Calculations on the recoil ejection of SiI from the surface of H/Si(111) (initially one H atop each surface Si) with 7.8 × 10¹⁴ cm⁻² of the H replaced by I (kick along the outward normal to the group SiI as a whole, which has 3 Si-Si bonds to the surface and whose Si lies 2.45 Å below the highest atom, 1.15 nm² cell at 0 K) with r²SCAN molecular dynamics (remark: not checked against measurements; it's so stretched that it may come apart) yield an estimated kinetic energy of outward center-of-mass motion of escaped SiI for a recoil of 30.71 eV of 21.13 eV.